{"formula": "ordered PtSe0.5S1.5", "sg": "C2/m", "xc": "r2SCAN+rVV10", "average volume per atom [A^3/atom]": 20.7}
{"formula": "strontium lanthanum silver germanide SrLaAgGe", "sg": "F-43m", "xc": "r2SCAN meta-GGA", "average volume per atom [A^3/atom]": 27.6}
{"formula": "erbium osmium boride ErOsB2", "sg": "Pnma", "xc": "r2SCAN meta-GGA", "average volume per atom [A^3/atom]": 12.2}
{"formula": "NbReSi", "sg": "P-62m", "xc": "r2SCAN meta-GGA", "average volume per atom [A^3/atom]": 14.8}
{"formula": "PtGeO4", "sg": "P2/m", "xc": "r2SCAN meta-GGA", "average volume per atom [A^3/atom]": 10.1}
{"formula": "(NH4)2Pt(C2O4)2·2H2O", "sg": "P21/c", "xc": "r2SCAN+rVV10", "average volume per atom [A^3/atom]": 9.1}
{"formula": "potassium sodium strontium iodide K3Na3SrI8", "sg": "R-3m", "xc": "r2SCAN+rVV10", "average volume per atom [A^3/atom]": 40.0}
{"formula": "Pd-Au-Bi compound Pd5AuBi2", "sg": "Pmma", "xc": "r2SCAN meta-GGA", "average volume per atom [A^3/atom]": 17.8}
{"formula": "yttrium magnesium cobalt carbide Y2MgCoC", "sg": "P4/mmm", "xc": "r2SCAN meta-GGA", "average volume per atom [A^3/atom]": 19.1}
{"formula": "Sr3Ga2TaO9", "sg": "P-3m1", "xc": "r2SCAN meta-GGA", "average volume per atom [A^3/atom]": 12.2}
{"formula": "Nb7W", "sg": "I4/mmm", "xc": "r2SCAN meta-GGA", "average volume per atom [A^3/atom]": 17.7}
{"formula": "BaSrInNbO6", "sg": "F-43m", "xc": "r2SCAN meta-GGA", "average volume per atom [A^3/atom]": 14.0}